First-principles data

formula & space group & theory & density of states N(E) averaged over approximately E$_{F}$ ± 0.4 eV [states/eV per atom] \\
\hline
Y$_{3}$Al$_{2}$ & P4/mbm & r2SCAN+D3(BJ)-ATM & 1.058 \\